Calculated properties

Sc4Nb4Sn3Ge in I4mm, #107 | PBEsol | volume per atom: 20 Å3/atom
In2S2Se in Cc, #9 | HSE06 | calculated Eg^dir: 2.109 eV | directional harmonic mean hole mass ⟨1/mh*⟩⁻¹: 0.781 m_0
MgBeZnTe3 in P3m1, #156 | r2SCAN | heat of formation: -0.6 eV/atom
Zr2TaIr in P42/mmc, #131, using the Ti2TaIr cell parameters | r2SCAN | electronic density of states near the Fermi level (within about 0.2 eV): 0.735 states/eV per atom